First-principles data

crystal; space group; system; functional; remark; result
Hf6GeAs2; P-62m, no. 189; P-62m chemical order, 42% hetero-pairs; PBEsol; -; "density of states N(E) averaged over approximately EF ± 0.4 eV 0.495 states/eV per atom; E − E(P-62m order, 50% unlike pairs) 0.048 meV per atom"
MnAgCu2; R-3m; at 15 GPa; PBEsol; -; "density of states N(E) averaged over approximately EF ± 0.4 eV 0.435 states/eV per atom; maximum local spin moment 3.488 μB"
V6Cr2Mo3In; Immm; at 12 GPa; LDA; -; density of states N(E) averaged over approximately EF ± 0.4 eV 0.789 states/eV per atom
B13O2; R-3m, no. 166; -; LDA; doubtful: the average over energy may be far from the value at the Fermi level itself, and can even change the other way; density of states N(E) averaged over approximately EF ± 0.4 eV 0.182 states/eV per atom
TaCoSe5; Cmcm, no. 63; under uniaxial strain of +1.5% in the [100] direction; rev-vdW-DF2; -; density of states N(E) averaged over approximately EF ± 0.4 eV 0.700 states/eV per atom
Cu2SnTe3; Cc, no. 9; under uniaxial strain of -3% in the [001] direction; N12; -; density of states N(E) averaged over approximately EF ± 0.4 eV 0.240 states/eV per atom
InSnBi; Pnma; +1.5% biaxial strain in the (010) plane; r2SCAN; -; density of states N(E) averaged over approximately EF ± 0.4 eV 0.531 states/eV per atom
Mn3PtPdNi7; Pmmm, no. 47; at 1.5 GPa; SOGGA; -; "density of states N(E) averaged over approximately EF ± 0.4 eV 1.099 states/eV per atom; spin polarization ratio near the Fermi energy 12.12 %; maximum local spin moment 3.246 μB"
Li3PtPd8; R-3m, no. 166; -; AM05; -; density of states N(E) averaged over approximately EF ± 0.4 eV 0.724 states/eV per atom
Sc2Ni9Ga; P4/mmm; -; HSEsol; -; "density of states N(E) averaged over approximately EF ± 0.4 eV 0.230 states/eV per atom; spin polarization ratio near the Fermi energy -38.96 %; maximum local spin moment 0.632 μB"
Ba2MnSe4; I4/mmm, no. 139; -; PBEsol; "not the ground state; doubtful: it relaxed to a cell whose proportions differ from the given one's by over 8%"; "density of states N(E) averaged over approximately EF ± 0.4 eV 0.612 states/eV per atom; maximum local spin moment 2.957 μB"
Ti4Al2CN; P-31m, no. 162; at 15 GPa; PBEsol; -; density of states N(E) averaged over approximately EF ± 0.4 eV 0.399 states/eV per atom